Simulation summary

| Formula | Space group | System | expt. | Theory | Remark | Result |
|---|---|---|---|---|---|---|
| AlBiSe | - | 2D sheet | - | DFT (PBEsol) | - | calculated largest energy gap near the Fermi level 1.114 eV; calculated gap between the highest occupied and lowest unoccupied levels 1.114 eV |
| FePd3Cu | C2/m | - | - | DFT (PBEsol) | - | cell volume per atom 13.4 A^3/atom |
| SrBiF5(010) slab | C2/c | d_slab = 8.0 Å | - | hybrid DFT (HSE06) | - | mean NN distance 2.348 Å; film thickness measured between the outermost atomic centers 5.983 Å; minimum atomic pair distance r_min 2.297 Å |
| Nb4AlC2 | Cmcm | In substituting for Al, 1 in 4 | - | r²SCAN+D3(BJ)-ATM+SOC | - | DOS near E_F (about ±0.4 eV) 0.417 states/eV per atom |
| RhPd2In6 | P-3m1 | - | - | hybrid DFT (HSE06) | - | DOS near E_F (about ±0.2 eV) 0.355 states/eV per atom |
| SrCaInN(001) slab | Cmcm | d_slab = 9.9 Å | - | DFT (PBEsol) | - | DOS near E_F (about ±0.2 eV) 0.489 states/eV per atom |
| Sr2Pd4In3Ga | P-4m2 | - | - | hybrid DFT (HSE06) | - | DOS near E_F (about ±0.4 eV) 0.395 states/eV per atom |
| ScAgGa | P-62m | - | - | MACE-MPA-0 (machine-learned potential) | - | heat of formation -0.41 eV atom⁻¹ |
| ramsdellite TiO2 | Pnma | - | TiO2 (anatase, I41/amd): band gap 3.2 eV (bulk value) | hybrid DFT (HSE06) | - | calculated largest energy gap near the Fermi level 4.143 eV; calculated gap between the highest occupied and lowest unoccupied levels 4.143 eV |
| Sc3Pd2 | R-3 | V_{Pd}^× center, Sc-rich case, periodic cell with 30 atoms | - | OFR2 | doubtful: it includes the strain energy of another functional's geometry | defect formation enthalpy ΔH_f 0.57 eV |
| Sc2InN3 | Cmcm | - | - | hybrid DFT (HSE06) | - | heat of formation -1.27 eV atom⁻¹ |
| SnSi4C2Ge3 | Imm2 | - | - | DFT (PBEsol) | doubtful | DOS near E_F (about ±0.2 eV) 0.153 states/eV per atom |